compound  space group  case  functional  remark  result
LaYRu2Pb2Si2  P-1  -  r²SCAN  -  ΔHf -0.71 eV/atom
Ti2Ta  P6/mmm  (10-11) face, 11.3 Å thick film  PET-MAD-S 1.6 (machine-learned potential)  doubtful: the cells may differ in a second way, such as a distortion that only some of them made, so their differences needn't come from the stated change  surface energy 2.35 J m-2